First-principles data

Crystal  System  Theory  Remark  Orders of magnitude by which uptake on Cu(111) is faster than on SiOCH at 250 °C
clean Cu(111) vs. methylated amorphous SiO2 as a proxy for SiOCH, with Si-CH3 and OH densities of 2.8 and 1.4 nm⁻²  initial uptake of bis(ethylcyclopentadienyl)ruthenium after the inhibitor butanethiol (100 Pa; a layer with a one-molecule gap in each cell wherever it stays), precursor partial pressure 10 Pa  transition-state theory on rev-vdW-DF2//r2SCAN+rVV10 (no better than guessing on published processes)  this method missed its lab check on sticking probabilities; first steps on ideal surfaces, not a film's selectivity; one patch of a glass that a learned potential made; the slab may have a lower form; this approach missed its lab check on selectivity; uptake on Cu(111) may be too high; uptake on SiOCH may be too high  -4.4